[PBE] GaAlN2 (space group P3m1, trigonal), +2.4% biaxial strain parallel to (0001): directional harmonic mean hole mass ⟨1/m_h*⟩⁻¹ = 0.665 m_0
[GFN1-xTB (tight binding)] Al2PAs (space group P3m1, trigonal), +2.4% biaxial strain parallel to (0001): mean atomic volume = 22.2 Å³ per atom
[SCAN] ScGaAlN3 (space group I4mm, tetragonal): ΔE_f = -1.21 eV per atom
[PBEsol] rock-salt TiN (space group Fm-3m), at 7.5 GPa: cell parameter a = 4.171 Å, crystallographic density D_x = 5.662 g/cm^3, mean nearest-neighbor separation = 2.086 Å, shortest bond length from N to its first coordination sphere = 2.086 Å, longest N–X distance (X = first-shell neighbor) = 2.086 Å, dilatation ΔV/V = -2.346 % [measured: TiN (Fm-3m) at ambient pressure: a = 4.24 Å, density 5.39 g/cm³]